Calculated properties

Within DFT-r2SCAN, Au_Fe in fcc Fe in Fm-3m, #225 (1-in-27 replacement) is found to have a substitution energy of 0.25 eV.
Re_Bi in α-Bi2Se3 (1-in-14 replacement) was studied in DFT (LDA) (remark: doubtful: it includes the strain energy of another functional's geometry), where its substitution energy equals 2.90 eV.
Within DFT (LDA), Mo_Mn in Co1 Mn3 in P63/mmc, #194 (1-in-18 replacement) (remark: doubtful: it includes the strain energy of another functional's geometry) is found to have a substitution energy of 0.78 eV.
Br_S in ordered MgS0.25Te0.75 in Pmn21, #31 (1-in-4 replacement) was studied in SevenNet-l3i5 (machine-learned potential), where its substitution energy equals 0.49 eV.
Ru substituting for Ga in Ga2Te5 in I4/m (1 in 8) was studied in PET-OMat-S (machine-learned potential), where its substitution energy equals 2.09 eV.
Si_Li (4-fold site) in anticotunnite Li2O (1-in-32 replacement) was studied in DFT-r2SCAN, where its substitution energy equals 4.18 eV.
Al_Ge in Cr2 Ge1 Se6 V1 in R3, #146 (1-in-4 replacement) was studied in DFT-PBEsol, where its substitution energy equals -1.46 eV.
Ba_Ca in Ca2 Cu3 O5 in Cmmm, #65 (1-in-8 replacement) was studied in DFT-PBEsol, where its substitution energy equals 0.97 eV.